Calculated properties

SrMnGa2Ge (P2/m), point defect Al_Ga, 1 out of 12 | PBEsol+DMFT (remark: doubtful: the result may owe much to the strain of another method's geometry) | largest lasting magnetic moment of any d shell in the paramagnetic regime 1.289 Bohr magnetons | largest equal-time local magnetic moment of any d shell 2.266 Bohr magnetons
SrNi4In2 (I4/mcm) | DFT-PBEsol | density of states within about 0.4 eV of the Fermi energy 0.899 states/eV per atom
Pt2Al (Pnma) | WC | density of states within about 0.4 eV of the Fermi energy 0.368 states/eV per atom
Ta2Mo4RuIr (Pmmm) | DFT-r2SCAN | volume 15.8 Å³ per atom